crystal & symmetry & case & method & remark & lowest stable charge [e] \\
\hline
ZrHfO$_{4}$ & Cmmm, #65 & C$_{Hf}$ defect & DD-RSH-CAM & a further charge may be stable & -2 \\
Si$_{2}$ON$_{2}$ & Cmc2$_{1}$, #36 & As$_{N}$ defect & DD-RSH-CAM & a further charge may be stable & -2 \\
ferroelectric NbLiO$_{3}$ & - & Zn$_{i}$ defect & DD-RSH-CAM & a lower state may be missing; a further charge may be stable; this method missed its lab check & 0.00 \\
cuprite Cu$_{2}$O & - & Zn$_{i}$ defect & r²SCAN with HSE06 band edges & a lower state may be missing; a further charge may be stable & 0.00 \\
2H-WSe2 & P63/mmc & Li on W's site & r²SCAN+rVV10 with HSE06 band edges & - & -2 \\
In3AlAs4 & P-43m & Ru on In's site, an ordered alloy & HSE06 & a lower state may be missing; a charge may not be stable; a further charge may be stable & -1 \\
2H-WS$_{2}$ & P6$_{3}$/mmc, #194 & Gd$_{W}$ defect & DD-RSH-CAM & a charge may not be stable; this method missed its lab check & -3 \\
monoclinic As$_{2}$Se$_{3}$ & - & B$_{i}$ defect & HSE06 & a lower state may be missing; this method missed its lab check & -1 \\
hexagonal La$_{2}$O$_{3}$ & P$\bar{3}$m1, #164 & Er$_{La}$ defect & r²SCAN with HSE06 band edges & - & -1 \\
romarchite (SnO) & - & Nb$_{Sn}$ defect & r²SCAN+rVV10 with HSE06 band edges & this method missed its lab check & 0.00 \\
diamond-cubic Ge & - & gadolinium on a lattice site & HSE06 & this method missed its lab check & -1 \\
rhombohedral BaTiO3 & R3m & La on Ti's site & DD-RSH-CAM & a lower state may be missing; a further charge may be stable; this method missed its lab check & -1 \\
B-Ta$_{2}$O$_{5}$ & - & Mn$_{Ta}$ defect & HSE06 & this method missed its lab check & -3 \\
ZnInGaO4 & R3m & Li on Ga's site & DD-RSH-CAM & - & -2 \\
alpha-AlF$_{3}$ & R$\bar{3}$c, #167 & N$_{i}$ defect & DD-RSH-CAM & a lower state may be missing; the guest may have taken a host atom's site; a further charge may be stable; this method missed its lab check & -3 \\
rutile (TiO$_{2}$) & - & Ta$_{i}$ defect & r²SCAN with HSE06 band edges & a lower state may be missing; a further charge may be stable & 4 \\
molybdenite (MoS$_{2}$) & P6$_{3}$/mmc, #194 & Rh$_{Mo}$ defect & DD-RSH-CAM & a charge may not be stable; a lower state may be missing & -2 \\
polar orthorhombic ZrO$_{2}$ & - & Mo$_{Zr}$ defect & r²SCAN with HSE06 band edges & a charge may not be stable; the carriers may be the host's own & -4 \\
3C-SiC & F-43m & interstitial N & DD-RSH-CAM & a lower state may be missing; a charge may not be stable; this method missed its lab check & -1 \\
wurtzite ZnO & - & Mn$_{i}$ defect & r²SCAN with HSE06 band edges & a lower state may be missing; a further charge may be stable & 1 \\
diamond cubic Si & - & Fe$_{i}$ defect & DD-RSH-CAM & a lower state may be missing; this method missed its lab check & 0.00 \\
alpha-Si3N4 & P31c & interstitial Ta & HSE06 & a lower state may be missing; a charge may not be stable; a further charge may be stable; the carriers may be the host's own; this method missed its lab check & -5 \\
cristobalite-like GeSe2 & I-42d & Ti on Ge's site & HSE06 & a charge may not be stable; a further charge may be stable; this method missed its lab check & -2 \\
zincblende GaAs & F$\bar{4}$3m, #216 & Si$_{i}$ defect & DD-RSH-CAM & a lower state may be missing; a charge may not be stable; a further charge may be stable; this method missed its lab check & -1 \\